DFT results

formula & system & method & remark & reaction energy of the ligand's uptake [eV] \\
\hline
InF$_{3}$ (01$\bar{1}$2) surface & reaction In* + F* + Hacnac(g) → In(acnac)* + HF(g) (acnac = 4-iminopent-2-en-2-olate) at a top In atom (originally bonded to 6 F), 1.17 nm² cell & RPBE//r²SCAN+rVV10 & not checked against measurements & 0.30 \\
(100) surface of HfF$_{4}$ with one extra HfF$_{4}$ unit & reaction HfI3* + F* + HI(g) → HfI4* + HF(g) at the added Hf atom (originally bonded to 6 F), 1.52 nm² cell & rev-vdW-DF2//r²SCAN+rVV10 & not checked against measurements & 0.66 \\
fivefold site on the (100) surface of ScF$_{3}$ & reaction Sc(CH3CN)* + CH3CN(g) → Sc(CH3CN)2* at a top Sc atom (originally bonded to 5 F), 1.62 nm² cell & HSE06-D3(BJ)//r²SCAN+rVV10 & not checked against measurements; a state may be metastable; includes a rearrangement of the surface & -0.38 \\
CuCl (110) surface & reaction Cu* + NH3(g) → Cu(NH3)* at a top Cu atom (originally bonded to 3 Cl), 1.60 nm² cell & rev-vdW-DF2//r²SCAN+rVV10 & not checked against measurements; the whole slab distorted, so it may not be the real surface & -0.89 \\
CaF$_{2}$ (111) surface & reaction Ca(CO)* + CO(g) → Ca(CO)2* at a top Ca atom (originally bonded to 7 F), 1.52 nm² cell & r²SCAN+rVV10 & not checked against measurements; a state may be metastable & 2.69 \\
SnF4(001) & reaction Sn* + F* + SiBr4(g) → SnBr* + SiFBr3(g) at a top Sn atom (originally bonded to 6 F), 1.65 nm² cell & r²SCAN+rVV10 & not checked against measurements & -1.03 \\
MgCl$_{2}$ (10$\bar{1}$4) surface & reaction Mg* + Cl* + Htfac(g) → Mg(tfac)* + HCl(g) (tfac = trifluoroacetylacetonate) at a top Mg atom (originally bonded to 5 Cl), 1.56 nm² cell & ωB97M-V//r²SCAN+rVV10 & not checked against measurements & -0.20 \\
α-AlF3(01-12) at its sixfold site & reaction Al(hfac)2* + F* + Hhfac(g) → Al(hfac)3* + HF(g) at a top Al atom (originally bonded to 6 F), 1.92 nm² cell & rev-vdW-DF2//r²SCAN+rVV10 & not checked against measurements; a state may be metastable & 1.40 \\
fluorine-terminated m-ZrO$_{2}$($\bar{1}$11) with a F surface density of 18.0 nm⁻² & reaction Zr(OH)2* + F* + H2O(g) → Zr(OH)3* + HF(g) at a top Zr atom (originally bonded to 6 F; already out on the surface, 6.4 Å from its lattice site), in a rebuilt form of the surface, 1.33 nm² cell & RPBE//r²SCAN+rVV10 & not checked against measurements; a state may be metastable; includes a rearrangement of the surface; the surface has many rebuilt forms, and lower ones may exist; the surface is metastable, as it has a lower form & 0.52 \\
fivefold site on the (01$\bar{1}$2) surface of GaF$_{3}$ & reaction Ga* + CO(g) → Ga(CO)* at a top Ga atom (originally bonded to 5 F), 2.01 nm² cell & RPBE//r²SCAN+rVV10 & not checked against measurements & -0.33 \\
fluorine-terminated m-HfO$_{2}$($\bar{1}$11) with a F surface density of 18.3 nm⁻² & reaction Hf* + en(g) → Hf(en)* (en = ethylenediamine) at a top Hf atom (originally bonded to 6 F; already out on the surface, 6.3 Å from its lattice site), in a rebuilt form of the surface, 1.31 nm² cell & HSE06-D3(BJ)//r²SCAN+rVV10 & not checked against measurements; includes a rearrangement of the surface; the surface has many rebuilt forms, and lower ones may exist; the surface is metastable, as it has a lower form & -2.98 \\
MgF$_{2}$ (110) surface & reaction Mg* + en(g) → Mg(en)* (en = ethylenediamine) at a top Mg atom (originally bonded to 5 F), 1.58 nm² cell & r²SCAN+rVV10 & not checked against measurements & -2.66 \\
F-terminated α-Al$_{2}$O$_{3}$(0001) (10.2 F/nm²) & reaction Al* + F* + HNMe2(g) → Al(NMe2)* + HF(g) at a top Al atom (originally bonded to 3 F and 3 O), in a rebuilt form of the surface, 1.37 nm² cell & ωB97M-V//r²SCAN+rVV10 & not checked against measurements; the surface has many rebuilt forms, and lower ones may exist & -0.08 \\
(10$\bar{1}$4) surface of NiCl$_{2}$ with one extra NiCl$_{2}$ unit & reaction Ni* + Cl* + HI(g) → NiI* + HCl(g) at the added Ni atom (originally bonded to 4 Cl), 1.44 nm² cell & rev-vdW-DF2//r²SCAN+rVV10 & not checked against measurements; its electronic state is in doubt & -0.39 \\
HfOF$_{2}$ (amorphous) & reaction HfBr3* + F* + HBr(g) → HfBr4* + HF(g) at a top Hf atom (originally bonded to 6 F), 1.39 nm² cell & rev-vdW-DF2//r²SCAN+rVV10 & not checked against measurements; a state may be metastable; one site of one small amorphous model & 0.70 \\
fivefold site on the (01$\bar{1}$2) surface of CrF$_{3}$ & reaction Cr(acac)* + F* + Sn(acac)2(g) → Cr(acac)2* + SnF(acac)(g) at a top Cr atom (originally bonded to 5 F), 1.27 nm² cell & rev-vdW-DF2//r²SCAN+rVV10 & not checked against measurements; a state may be metastable; crowded by its periodic images; its electronic state is in doubt & -0.55 \\
MnCl$_{2}$ (10$\bar{1}$4) surface & reaction Mn* + CNCH3(g) → Mn(CNCH3)* at a top Mn atom (originally bonded to 5 Cl), 1.58 nm² cell & rev-vdW-DF2//r²SCAN+rVV10 & not checked against measurements & -0.90 \\
bare rutile-phase TiO$_{2}$(110) slab & reaction Ti* + iPrOH(g) → Ti(OiPr)* + H* (on O) at a top Ti atom (originally bonded to 5 O), 1.15 nm² cell & ωB97M-V//r²SCAN+rVV10 & not checked against measurements; sensitive to the slab's thickness & -1.72 \\
fluorine-terminated rutile SnO$_{2}$(110) at 9.3 F nm⁻² & reaction Sn* + TMEDA(g) → Sn(TMEDA)* (TMEDA = tetramethylethylenediamine) at a top Sn atom (originally bonded to 5 O and 1 F), 1.29 nm² cell & RPBE//r²SCAN+rVV10 & not checked against measurements; a state may be metastable; its electronic state is in doubt; sensitive to the slab's thickness & 1.60 \\
3/4-ML F-covered AlN(0001) (ML = one F per top Al) & reaction Al(OCH3)2* + F* + CH3OH(g) → Al(OCH3)3* + HF(g) at a top Al atom (originally bonded to 3 N and 3 F), 1.33 nm² cell & rev-vdW-DF2//r²SCAN+rVV10 & not checked against measurements; a state may be metastable; the polar slab has an unscreened field & 0.09 \\
amorphous HfF4 & reaction Hf(Me2amd)2* + F* + H(Me2amd)(g) → Hf(Me2amd)3* + HF(g) (Me2amd = N,N'-dimethylacetamidinate) at a top Hf atom (originally bonded to 6 F), 1.39 nm² cell & rev-vdW-DF2//r²SCAN+rVV10 & not checked against measurements; a state may be metastable; one site of one small amorphous model & 0.78 \\
bare CoO(100) & reaction CoCl2(py)* + pyridine(g) → CoCl2(py)2* (py = pyridine) at a top Co atom (originally bonded to 5 O), 1.42 nm² cell & r²SCAN+rVV10 & not checked against measurements; a state may be metastable & -0.61 \\
β-PbF$_{2}$ (111) surface & reaction Pb* + F* + SiI4(g) → PbI* + SiFI3(g) at a top Pb atom (originally bonded to 7 F), 1.35 nm² cell & ωB97M-V//r²SCAN+rVV10 & not checked against measurements; may include a rearrangement of the surface & -1.29 \\
bare NiO(100) & reaction Ni(tfac)* + Htfac(g) → Ni(tfac)2* + H* (on O) (tfac = trifluoroacetylacetonate) at a top Ni atom (originally bonded to 5 O), 1.38 nm² cell & rev-vdW-DF2//r²SCAN+rVV10 & not checked against measurements; crowded by its periodic images & -1.40 \\
3/4-ML Cl-covered GaN(0001) (ML = one Cl per top Ga) & reaction Ga* + Cl* + HBr(g) → GaBr* + HCl(g) at a top Ga atom (originally bonded to 3 N and 2 Cl), 1.05 nm² cell & r²SCAN+rVV10 & not checked against measurements; the polar slab has an unscreened field & -0.14 \\
fluorinated MgO(111), with 13.1 F per nm² & reaction Mg* + F* + HCl(g) → MgCl* + HF(g) at a top Mg atom (originally bonded to 3 O and 3 F), 1.22 nm² cell & RPBE//r²SCAN+rVV10 & not checked against measurements & 0.91 \\
LaF3(0001) & reaction La(dmae)2* + F* + Hdmae(g) → La(dmae)3* + HF(g) (dmae = 2-dimethylaminoethoxide) at a top La atom (originally bonded to 9 F), 1.33 nm² cell & HSE06-D3(BJ)//r²SCAN+rVV10 & not checked against measurements; a state may be metastable; crowded by its periodic images & 0.21 \\